Computed values

* cubic In2O3, complex formed by an aluminum-for-indium substitution and a carbon-for-oxygen substitution, charge +2, on the In site with 6 O at 2.13 to 2.23 Å, atom: Al with 3 O at 1.77 to 1.78 Å, 1 C at 1.91 Å and 2 In at 2.85 to 2.87 Å, part of the defect: PBEsol ΔSCF on r²SCAN geometries (remark: such values missed their lab check, which had only other elements; less sure, as charge may have moved towards the hole) core-level Al 2p binding-energy shift (relative to Al on In's site at charge 0) 0.09 eV
* low-density amorphous InGaZnO4 (4.75 g/cm³), O atom (bonded to 2 In, 1 Ga and 1 Zn; 3.64 Å from the defect) at interstitial H (charge -1; as a hydroxyl; nearest metals Zn at 2.4 Å, In at 2.6 Å, In at 2.6 Å, In at 2.9 Å and Zn at 3.2 Å): HSE06 on r²SCAN geometries (remark: such values missed their lab check; a learned potential made the glass; it may ionize in a larger cell; metals trap two of the electrons, and in HSE06 such forms are almost never as stable as charge +1) quadrupole coupling C_Q of ¹⁷O 3.26 MHz
* monoclinic ZrHfO4 [P21], phosphorus-for-oxygen substitution, ordered alloy, lattice site 2a, coordination shell Zr ×2, Hf ×1, O ×1 at avg. 2.21 Å: G0W0@r²SCAN + r²SCAN relaxation energies (remark: the host's gap may be too narrow; not converged with the cell's size; not checked against measurements) transition level above valence band (+3/+1) 2.86 eV, transition level above valence band (+1/-1) 3.34 eV
* amorphous In-Ga-Zn oxide (In:Ga:Zn = 3:1:1), O atom (bonded to 3 In and 1 Ga; 3.30 Å from the defect) at an O vacancy (charge +2; the missing O was bonded to 2 In and 2 Zn; nearest metals In at 2.2 Å, In at 2.3 Å, Zn at 2.4 Å, Zn at 2.8 Å and Zn at 3.0 Å): r2SCAN (remark: not checked against measurements; a learned potential made the glass; without the cell's charged background, about 0.2 eV higher per unit of positive charge; with the core hole its sign may differ) initial-state O 1s binding-energy shift (relative to its element's mean in the defect-free film) 0.34 eV, initial-state O 1s binding-energy shift (relative to the same atom without the defect) 0.19 eV
* hydroxylated monoclinic ZrO2(-111), with 4.5 bridging OH per nm², Cl atom (bonded to Mo, and to Zr of the surface; accepting an H bond from O) of intact adsorbed MoO2Cl2, coverage 0.75 per nm²: r²SCAN+rVV10 (remark: a bond of the surface opens) bond length Cl-Mo 2.57 Å, bond length Cl-Zr (to the surface) 2.89 Å, hydrogen-bond length from H to its acceptor (accepted from O) 2.45 Å, height above the adsorbate-free surface's top heavy atom 1.2 Å
* gas-phase dissociative electron attachment e⁻ + WPhCl5 → WPhCl4⁻ + Cl: ωB97M-V//ωB97X-D3(BJ) (remark: not checked against measurements; far from the other functionals) thermochemical threshold energy at 0 K -1.60 eV
* an adlayer of atomic I on Si-terminated IrSi(011) (axes b < a < c), 1.57 nm² cell: rev-vdW-DF2 work function (10.2 per nm²) 4.83 eV, mean Bader charge per adsorbate (10.2 per nm²) -0.13 e
* H-passivated Si(100)-2×1 surface (one H per dimer atom) relative to amorphous SiO2 with 4.1 OH groups per nm², initial uptake of SiHCl3 with no inhibitor, precursor pressure of 10 Pa: transition-state theory on optB88-vdW//r²SCAN+rVV10 (no better than guessing on published processes) (remark: r2SCAN+rVV10 missed its lab check on sticking probabilities; first steps on ideal surfaces, not a film's selectivity; one patch of a glass that a learned potential made; the limits are for a further step that takes 1 s or no time; the slab has a lower form; this approach missed its lab check on selectivity) lower limit of log10 of the uptake rate on H-terminated Si over that on SiO2 (400 °C) -7.8, lower limit of log10 of the uptake rate on H-terminated Si over that on SiO2 (500 °C) -6.5, lower limit of log10 of the uptake rate on H-terminated Si over that on SiO2 (600 °C) -5.5, upper limit of log10 of the uptake rate on H-terminated Si over that on SiO2 (400 °C) -5.5, upper limit of log10 of the uptake rate on H-terminated Si over that on SiO2 (500 °C) -4.5, upper limit of log10 of the uptake rate on H-terminated Si over that on SiO2 (600 °C) -3.7
* monoclinic HfO2, molybdenum-for-hafnium substitution, defect charge of +2: r2SCAN distance from Mo to O (the 4th nearest O) 2.01 Å, stretching force constant between Mo and O (the 4th nearest O) 5.6 eV/Å², distance from Mo to O (the 5th nearest O) 2.04 Å, stretching force constant between Mo and O (the 5th nearest O) 3.9 eV/Å², distance from Mo to O (the 6th nearest O) 2.17 Å, stretching force constant between Mo and O (the 6th nearest O) 0.7 eV/Å²
* electron-impact ion-pair formation from gas-phase CF3OCH3 giving CF3OCH2⁺ and H⁻, parent molecule: methyl trifluoromethyl ether: PBE0-D3(BJ)//ωB97X-D3(BJ) (remark: not checked against measurements) thermochemical threshold energy at 0 K 11.72 eV
* polar orthorhombic (Pca21) Hf0.5Zr0.5O2 with Sc on 6.25% of the cation sites and compensating vacancies on 1.56% of the O sites, (001) film at -1% biaxial strain, one quasi-random Hf15Zr15Sc2O63 cell, single domain, axis 1 the long one and 3 along the polarization as counted from fluorite: LDA (remark: not checked against measurements) piezoelectric constant e33 -1.15 C/m², piezoelectric constant e31 -0.60 C/m², piezoelectric constant e32 -1.43 C/m², piezoelectric constant e15 -0.03 C/m², piezoelectric constant e24 0.81 C/m²
* orthorhombic TiSi (111) [Pnma], outer planes as cut: Ti/Ti/Si/Ti at depths of 0.0/0.3/0.5/0.7 Å, axes: 6.5 × 3.6 × 5.0 Å: optB88-vdW//rev-vdW-DF2 (remark: not checked against measurements) work function 3.6 eV
* isolated system of one neutral scandium atom and one neutral antimony atom, lowest state found, referenced to the free atoms: scalar-relativistic ωB97M-V (remark: not checked against measurements) interaction energy (2 Å apart) 1.592 eV, interaction energy (2.2 Å apart) -0.578 eV, interaction energy (2.4 Å apart) -1.221 eV
* gaseous W(NMe2), name: (dimethylamido)tungsten: ωB97M-V//ωB97X-D3(BJ) W 6s share of the orbital emptied by vertical ionization 84 %, W 5d share of the orbital emptied by vertical ionization 11 %, root-mean-square radius of the orbital emptied by vertical ionization 1.9 Å
* gaseous Ca(O2CH)2, name: bis(formato)calcium: CCSD(T)//ωB97X-D3(BJ) (remark: not checked against measurements) vertical ionization energy 11.20 eV, adiabatic ionization energy (the cation is rearranged) 10.00 eV, adiabatic electron affinity 0.34 eV, anion vertical detachment energy 0.74 eV
* Si impurity at the bcc-Mo Σ13(431)[-111] STGB, one impurity atom per 1.01 nm²: r2SCAN (remark: this method missed its lab check) segregation energy from a substitutional site in bulk Mo (negative if bound) (most stable site) -0.77 eV